Computed values

gaseous W(PF3)5 / PBE0-D3(BJ) / shortest W-P bond length (center to ligand): 2.235 Å / r_max(W–P), central atom to ligand: 2.340 Å / intrinsic atomic orbital partial charge on the central tungsten: -0.65 e / Bader charge of the central W atom: 0.74 e